Simulation summary

alpha-quartz germanium(IV) oxide, Mg-for-Ge substitution, charge +1, spin 3/2, about C2 symmetry, nucleus: Ge with 4 O at 1.73 to 1.75 Å, 4.03 Å from the atom with the most spin, mean of 2 alike
functional: DD-PBE0 on HSE06 geometries
remark: a lower, rearranged state exists; the ground state is unsure
germanium-73 quadrupole coupling constant (QCC): 10.5 MHz
net unpaired spin inside the atomic Voronoi polyhedron: -0.007 electrons